Simulation summary

Q: What does r2SCAN ΔSCF give for interstitial N in monoclinic HfO2 [P21/c] (charge -1, on the O site with 3 Hf at 2.04 to 2.14 Å, atom: Hf with 1 N at 2.09 Å and 7 O at 2.10 to 2.30 Å, 2.1 Å from the defect) (remark: such values missed their lab check, which had only other elements; the frozen core may make Hf's shifts 10 to 20% too large)?
A: The core-level Hf 4f binding-energy shift (relative to the perfect crystal) is -0.54 eV, the initial-state part of the Hf 4f shift (relative to the perfect crystal) is -0.41 eV and the final-state (screening) part of the Hf 4f shift (relative to the perfect crystal) is -0.13 eV.